First-principles data

Au3 Cu1 Sn4 in P2/m, monoclinic, biaxially strained by -0.8% in the (010) plane
functional: r2SCAN
cell volume per atom: 21.8 Å^3/atom

Br1 Cs1 I2 Sn1 in P4/mmm, tetragonal, Pmmm ordered phase
functional: PBEsol
c: 6.149 Å
calculated density: 4.480 g/cm³
average nearest-neighbor distance: 3.218 Å

FeNiTe2 in P-3m1
functional: PBEsol
remark: without LO-TO splitting
highest phonon wavenumber at q = 0 (without LO–TO splitting): 229 cm-1

Cd1 Mg5 Te6 in C2, monoclinic
functional: LDA
isotropic shear modulus μ (Hill approximation): 26.74 GPa
aggregate Young's modulus Y (VRH): 68.39 GPa
ν_VRH: 0.279
longitudinal sound speed in the polycrystalline material: 4.026 km s⁻¹
polycrystalline transverse sound velocity: 2.229 km s⁻¹

Cd3 S4 Zn1 in Pm, monoclinic, lattice parameters set to Cd3ZnSe4 values
functional: LDA
harmonic average of the effective mass of holes over crystal directions: 0.266 m0

Bi1 Br1 O1 in Pnma, orthorhombic
functional: rVV10
computed E_g^dir: 2.809 eV
experimental value: Bi1 Br1 O1 (P4/nmm): smallest direct gap 3.0 eV (293 K, optical absorption)

Al1 Ga3 In1 N8 Y3 in Pm, monoclinic, under uniaxial strain of +3% in the [001] direction
functional: HSE06@PBE
computed E_g^dir: 2.602 eV

Co7 Ga16 Hf6 in Fm-3m, cubic
functional: PBE
magnetic moment: 0.00 μB per atom

HfZr2S6 in P-3m1, -2.4% biaxial strain in the (10-10) plane
functional: LDA
cell volume per atom: 17.3 Å^3/atom

Cd1 Te2 Zn1 in P-4m2, tetragonal, biaxially strained by +2.4% in the (110) plane
functional: PET-OMat-S (machine-learned potential)
lowest optical phonon frequency at Γ (imaginary shown as negative): 44.20 cm-1

Ag1 Li1 Mn1 S2 in I-4m2, tetragonal
functional: LDA
remark: not the ground state
cell volume per atom: 15.8 Å^3/atom

tetragonal ZrO2, under uniaxial strain of +2% in the [110] direction
functional: LDA
remark: doubtful
harmonic average of the effective mass of holes over crystal directions: 1.403 m0